Calculated properties

Within r²SCAN, a Ga atom (bonded to 4 O; 3.97 Å from the defect) at interstitial H (charge +1; as a hydroxyl; nearest metals Zn at 2.5 Å, Zn at 2.5 Å, Zn at 2.5 Å, In at 2.6 Å and Zn at 3.1 Å) in amorphous phase of In-Ga-Zn-O with 1:3:6 cation stoichiometry (remark: not checked against measurements; a learned potential made the glass; without the cell's charged background, about 0.2 eV higher per unit of positive charge; with the core hole its sign may differ) is found to have a Ga 1s BE shift (initial state only) vs. mean Ga BE of the defect-free film of 0.07 eV and a Ga 1s binding energy shift in the initial-state approximation, relative to the same atom without the defect of 0.08 eV.
Chromium at the barium position (Cr$_{Ba}$) in tetragonal barium titanate was studied in DD-RSH-CAM (remark: the perfect host is probably unstable at 0 K), where its Cr–O nearest-neighbour bond length for charge +3 equals 1.51 Å, its Δr(Cr) from the lattice site, q = +3 equals 1.24 Å, its Cr–O nearest-neighbour bond length for charge +1 equals 1.85 Å, its Δr(Cr) from the lattice site, q = +1 equals 1.22 Å, its Cr–O nearest-neighbour bond length for charge 0 equals 2.02 Å and its Δr(Cr) from the lattice site, q = 0 equals 1.24 Å.
An interstitial carbon atom (C$_{i}$) in diamond cubic silicon in Fd$\bar{3}$m was studied in DD-RSH-CAM (remark: a charge may not be stable; a lower state may be missing; this method missed its lab check), where its acceptor ionization energy (0/-) equals 1.02 eV and its (0/-) level's depth below the conduction band minimum equals 0.07 eV. Experimentally, Si (Fd-3m) has a defect level above the valence band of 1 eV (for C, acceptor (0/-), interstitial) and a defect level below the conduction band of 0.1 eV (for C, interstitial, acceptor, (0/-)).
The reaction [C4H9O3P]H* + MoO2Cl2 → [C4H9O3P]MoO2Cl* + HCl at a full inhibitor layer of butylphosphonic acid (bound by BuPO3H2 + OH* → PC4H10O3* + H2O; 4.7 per nm²) on OH-terminated amorphous Ta$_2$O$_5$ (4.7 OH nm⁻²) (supercell area 1.27 nm², p$_{gas}$ = 10 Pa) was studied in transition-state theory on optB88-vdW//r²SCAN+rVV10 (remark: not checked against measurements; one patch of a glass that a learned potential made; the slab has a lower form; with estimated vibrations), where its Arrhenius activation energy referenced to the adsorbed state at 400 °C equals 1.11 eV, its log10 of the forward rate constant from the adsorbed state (s⁻¹) at 400 °C equals 4.3, its common logarithm of the rate coefficient for the reverse process (per second) at 400 °C equals 12.5 and its decadic logarithm of the reaction probability per incident molecule at 400 °C equals -8.6.
Within rev-vdW-DF2, (CH3)2AlCl adsorbed on unterminated Ir(111) (molecular adsorption, coverage 0.98 nm⁻²) (remark: partly dissociated, with a bond stretched by over 18%) is found to have a shortest interfacial Al-Ir bond, adsorbate Al to substrate Ir of 2.47 Å.
Within r²SCAN, a single O$_2$ molecule in an interstitial position in amorphous 1:2 In-Ga oxide (located by a void, where at net charge 0 it sits as triplet molecular O$_2$, one end forming a 2.61 Å In–O bond and the other O free of metal bonds, electron chemical potential at the CBM, referred to gaseous O$_2$) (remark: a learned potential made the glass; not checked against measurements, and a related check on crystals missed; without dispersion; one site in one model) is found to have a defect formation energy, q = 0 of 0.59 eV, a defect formation energy, q = -1 of 0.03 eV and a defect formation energy, q = -2 of -0.30 eV.
Within optB88-vdW//rev-vdW-DF2, the elementary step SiF$_2$I* → SiFI* + F* at the Co/Si-terminated (100) surface of CoSi (remark: the same calculation in rev-vdW-DF2 missed its lab check; no saddle was found on the path) is found to have an E$_a$ along the proposed path (from the adsorbed reactant) of 0.61 eV.
Within PBEsol on HSE06 geometries, aluminum at the hafnium position (Al$_{Hf}$) in ferroelectric orthorhombic hafnium oxide (charge 0, spin 1/2, about C1 symmetry, nucleus: Hf with 7 O at 2.01 to 2.44 Å, 2.44 Å from the atom with the most spin) (remark: a lower, rearranged state exists; the electron may be partly the host's own; the isotropic part lacks core polarization) is found to have an isotropic component of the ¹⁷⁷Hf hyperfine tensor of -9.53 MHz and a ¹⁷⁷Hf anisotropic hyperfine parameter b (A∥ = a + 2b) of -0.25 MHz.
Within rev-vdW-DF2, substitutional Zn on one Si site 1.9 Å below the Si-terminated TaSi$_2$(10$\bar{1}$2) surface (remark: this method missed its lab check on pure metals) is found to have a substitutional energy of Zn at the Si site (μ_Zn and μ_Si from the pure solids) of 1.30 eV and a segregation energy E$_{seg}$ with respect to the same type of site at a depth of 4.2 Å (negative if this site is favoured) of 0.29 eV.
A surface O atom (bonded to H and Ga, and to Zr of the adsorbate; 0.7 Å below the adsorbate-free surface's top heavy atom) beside intact adsorbed ZrCl4 on amorphous InGaZnO$_4$ with a surface OH density of 6.9 nm⁻² (areal coverage of 0.86 per square nanometer) was studied in r²SCAN+rVV10 (remark: one small patch, and a learned potential made the glass; the surface is metastable, as it has a lower form; a bond of the surface opens), where its internuclear distance of the oxygen-hydrogen bond equals 0.97 Å, its internuclear distance of the oxygen-gallium bond equals 1.85 Å and its O(surface)-Zr(adsorbate) bond distance equals 2.22 Å.
SiF4 adsorbed on Si-terminated MnP-type RhSi(011) (axes b < a < c) was studied in detailed balance with unit sticking on rev-vdW-DF2 (remark: this method missed its lab check on binding energies), where its log10(k$_d$/s⁻¹) for desorption at 200 °C equals 12.8, its log10(k$_d$/s⁻¹) for desorption at 300 °C equals 13.1 and its log10(k$_d$/s⁻¹) for desorption at 400 °C equals 13.2.
A Hf atom (bonded to 4 O, and to Ru of the surface) of intact adsorbed Hf(OMe)4 on bare (0001)-oriented ruthenium surface (areal coverage of 0.99 per square nanometer) was studied in PBEsol ΔSCF on r²SCAN+rVV10 geometries (remark: its lab check passed, but had no case like this; its calibration, in a metal, may not carry over; less sure for a transition metal in a compound), where its BE(Hf 4f7/2) relative to the Fermi edge with single-line experimental calibration equals 15.00 eV.
A Cl atom (bonded to 2 Zr of the surface) of reacted Si2Cl6 (split into Cl4Si2 (on O and Zr) and 2 × Cl (on Zr)) on clean m-ZrO$_2$($\bar{1}$11) (areal coverage of 0.75 per square nanometer) was studied in HSE06 ΔSCF on r²SCAN+rVV10 geometries (remark: not checked against measurements; other products may be lower), where its E$_B$(Cl 2p3/2) − E$_B$(Cl 2p3/2, Cl bonded to Si in Si$_2$Cl$_6$ gas) equals -3.18 eV.
Within r²SCAN+rVV10, the reaction N-H* + SiH(NMe2)3 → N-SiH(NMe2)2* + HNMe2 (SiH(NMe2)3 = tris(dimethylamino)silane) on a-Si$_3$N$_4$ with 4.3 NH$_2$/nm² and 4.3 NH/nm² (slab cell with a surface area of 1.16 nm²) (remark: this method missed its lab check on barriers; its edge-sharing tetrahedra may be unusually reactive; one patch of a glass that a learned potential made; the adsorbed and transition states count from slightly different forms of the surface; the slab has a lower form) is found to have a barrier height measured from the adsorbed state of 1.28 eV.
the gas-phase reaction HfCpCl3 + cyclo[OSiH2OSiH2OSiH2OSiH2] → Hf(OSiH2OSiH2OSiH2OSiH2(cyclo[CHCHCHCHCH]))Cl3 (second reactant: a molecular model of a siloxane ring of four Si; surface modeled: silica) was studied in transition-state theory with Eckart tunneling on PW6B95-D3(BJ)//ωB97X-D3(BJ) (remark: not checked against measurements; another of the model's groups binds in the highest saddle, which may lie too low), where its log₁₀ of the second-order rate constant (cm³ molecule⁻¹ s⁻¹) in the infinite-pressure limit at 100 °C equals -38.5, its log₁₀ of the second-order rate constant (cm³ molecule⁻¹ s⁻¹) in the infinite-pressure limit at 200 °C equals -34.0, its log₁₀ of the second-order rate constant (cm³ molecule⁻¹ s⁻¹) in the infinite-pressure limit at 300 °C equals -31.0 and its log₁₀ of the second-order rate constant (cm³ molecule⁻¹ s⁻¹) in the infinite-pressure limit at 400 °C equals -28.8.
Within RPBE//rev-vdW-DF2, NbI$_2$* → NbI* + I* on the Si-terminated NbSi$_2$(10$\bar{1}$2) surface (remark: the surface itself rearranges; the top lies below the separated reactants or products) is found to have an activation energy (E$_a$) relative to the adsorbed reactant state of -0.06 eV.
An oxygen–vacancy defect pair (O$_{C}$–V$_{Si}$) in 4H-silicon carbide (4H polytype, charge -1, spin 1/2, on the hexagonal site of C and the quasi-cubic site of Si, about C1 symmetry, nucleus: Si with 4 C at 1.84 to 1.90 Å, 1.84 Å from the atom with the most spin) was studied in r²SCAN on HSE06 geometries (remark: the isotropic part lacks core polarization), where its isotropic part of the ²⁹Si hyperfine tensor equals 29.2 MHz and its anisotropic ²⁹Si hyperfine constant b (A∥ = a + 2b) equals -1.29 MHz.
Within B2GP-PLYP-D3(BJ)//ωB97X-D3(BJ), the gas-phase ion-pair formation e⁻ + Ru(EtCp)(CO) → Ru(EtCp)⁻ + CO⁺ + e⁻ (remark: not checked against measurements; a ground state's spin is unsure) is found to have a thermochemical onset at 0 K of 16.07 eV.
Within PBE0-D3(BJ), the gas-phase reaction TiCp(OMe)3 + NH3 → TiCp(NH2)(OMe)2 + MeOH (remark: not checked against measurements; the barrier from the reactants' complex may be much higher) is found to have an apparent enthalpy barrier of the single step at 298 K, relative to infinitely separated reactants of 62.3 kJ mol⁻¹ and a ΔS^‡ of the elementary step at 298 K and 1 bar, vs. separated reactants of -176 J/(mol K).
the reactant complex of the gas-phase oxygen transfer Ir(EtCp) + N2O → IrO(EtCp) + N2 (triplet state) was studied in r²SCAN-D4//ωB97X-D3(BJ) (remark: not checked against measurements; strong spin-orbit coupling is left out), where its enthalpy relative to the separated reactants at 298 K equals -160.6 kJ mol⁻¹.
Within binary-encounter-Bethe (BEB) theory on Hartree-Fock orbitals with an ωB97M-V threshold, gaseous PtCl4 (name: platinum tetrachloride) (remark: not checked against measurements; Hartree-Fock's electronic state may differ from DFT's) is found to have a maximum total EI cross section of 16.3 Å² and a peak position of the electron-impact ionization cross section of 76 eV.
subsurface P interstitial at the Si-terminated C54 TiSi$_2$(111) surface (axes a < b < c, 1.5 P atoms/nm², most stable site 2.15 to 4.3 Å deep) was studied in BEEF-vdW on rescaled rev-vdW-DF2 geometries (remark: the same calculation in rev-vdW-DF2 missed its lab check on pure metals; the clean surface is partly reconstructed; metastable, as a structure with a displaced host atom lies over 1 eV lower), where its P absorption energy E$_{abs}$ referenced to gas-phase PH$_3$ − 3/2 H$_2$ (negative values are exothermic) equals 2.62 eV and its energy relative to the P adatom equals 3.40 eV.
Within vdW-DF2, adsorbed BCl$_3$ on the O-terminated TiN(111) surface, where O fully occupies the next N layer and every third O carries one H (molecular adsorption, coverage 1.08 nm⁻²) (remark: an idealized termination) is found to have a shortest interfacial B-O bond, adsorbate B to substrate O of 1.50 Å.
Within r²SCAN, an O atom (bonded to 5 In at 2.23 to 2.43 Å) in a-InZnO (In:Zn = 2:1) (no defects, quench #2) (remark: such values missed their lab check; a learned potential made the glass) is found to have a C_Q (e²qQ/h) of ¹⁷O of 2.91 MHz and a quadrupolar asymmetry parameter η$_Q$ of 0.60.